Computed values

compound & space group & system & functional & average nearest-neighbour interatomic distance [angstrom] & distance between the top and bottom atomic planes of the slab [angstrom] & minimum interatomic distance [angstrom] \\
\hline
Ti$_2$AlC(11$\bar{2}$0) & R3m & 4.5 Å thin film & r²SCAN & 2.204 & 2.954 & 2.000 \\
IrPt$_4$Pd$_3$(1 0 0) & I4/mmm & 7.8 Å thin film & r²SCAN & 2.697 & 6.069 & 2.661 \\
LaPdCuSn$_2$(1 0 0) & P4/nmm & 6.7 Å thin film & r²SCAN & 2.749 & 4.911 & 2.555 \\
La$_6$SbTe$_3$S$_2$(0 1 0) & C2/m & 13.0 Å thin film & r²SCAN & 3.037 & 11.41 & 2.909 \\
GaAl$_2$B$_2$N$_5$(0 1 0) & Imm2 & 7.1 Å thin film & HSE & 1.659 & 5.355 & 1.546 \\
chalcopyrite ZnSiSb$_2$(1 1 0) & - & 6.4 Å thin film & r²SCAN & 2.562 & 5.012 & 2.486 \\
Ag$_5$BiTe$_6$(0 1 0) & C2/m & 6.2 Å thin film & r²SCAN & 2.827 & 4.192 & 2.801 \\
Mg5MnPt6 & Immm & (001) surface, 18.7 Å film & r²SCAN & 2.695 & 17.11 & 2.596 \\
Ir$_2$NiO$_6$(1 0 0) & P4$_2$/mnm & 6.6 Å thin film & r²SCAN & 1.907 & 6.380 & 1.854 \\
MgCe(1 1 0) & Pm$\bar{3}$m & 16.0 Å thin film & GGA-PBEsol & 3.200 & 14.31 & 3.149 \\
MgPt$_2$In(1 0 0) & I4/mmm & 10.4 Å thin film & r²SCAN & 2.735 & 9.154 & 2.595 \\
Cs2RbNbOF5 & I4mm & (100) surface, 6.6 Å film & r²SCAN & 2.243 & 5.365 & 1.780 \\